Task: estimate the r2SCAN+U result for chromium vanadium oxide (Cr3VO6) (#146).
Answer: calculated band gap 1.34 eV

Q: What does PBE give for zirconium vanadium iridium boride (Zr2VIr5B2) (#127)?
A: The calculated band gap is 0.00 eV.

Task: estimate the r2SCAN result for BeCN2 (#160).
Answer: calculated band gap 3.45 eV

Q: What does HSE06 give for CsAu2TaS4 (P2)?
A: The calculated band gap is 2.09 eV.